We ran PET-OMat-S (machine-learned potential) on CuMgS2 (P-4m2) and found that its c44 is 13.98 GPa, its Poisson's ratio ν_H in the Hill approximation is 0.419, its polycrystalline P-wave velocity is 5.095 km s⁻¹, its isotropic aggregate V_S is 1.900 km s⁻¹ and its θ_D^el is 235.0 K. We ran PBEsol on SnSi2 (I4/mmm) (-1.5% biaxial strain in the (110) plane) (remark: doubtful) and found that its strain energy per atom is 4.814 meV atom⁻¹. When ordered Ge0.375Si0.625 (Cmm2) (-0.8% uniaxial strain along [010]) is calculated with SCAN, the calculated minimum direct energy gap is 0.545 eV. When alpha-Si3N4 (P31c) (-1% biaxial strain in the (11-20) plane) is calculated with GFN1-xTB (tight binding), the strain energy per atom is 2.436 meV atom⁻¹ and the avg. in-plane stress (+ = tension) is -3.475 GPa.